At the rVV10 level, Ge3S2Se2Te2 in P3m1 shows a ΔH_f of -0.1 eV per atom.
At the revTPSS level, Sc2SnTe in R3m shows a ΔH_f of -0.9 eV per atom.
At the PBEsol+D3(BJ) level, Ba2Ga4SeS3Te4 in Pm (remark: doubtful: it includes the strain energy of another functional's geometry) shows a ΔH_f of -0.9 eV per atom.
According to r²SCAN+D3(BJ)-ATM, NaInSe2 in I-42d has a ΔH_f of -1.0 eV per atom.
At the r2SCAN level, CdSiN2 in I-42d shows a ΔH_f of -0.7 eV per atom.
According to PET-OMAD-S (machine-learned potential), RbTlPb2Cl6 in R3 has a ΔH_f of -1.3 eV per atom.
At the WC level, Nb2TiNi in P4mm (remark: doubtful: it includes the strain energy of another functional's geometry) shows a ΔH_f of -0.1 eV per atom.
At the PBEsol level, ErWO4 in Cmmm shows a ΔH_f of -2.6 eV per atom.
According to LDA, AgInGeTe2S2 in C2 (remark: doubtful: it includes the strain energy of another functional's geometry) has a ΔH_f of -0.3 eV per atom.
According to MS0, AgInSeS in Pm has a ΔH_f of -0.4 eV per atom.
According to WC, La2PtGa in P4/mmm has a ΔH_f of -0.8 eV per atom.
According to HSE06, WIr7 in Fm-3m has a ΔH_f of -0.2 eV per atom.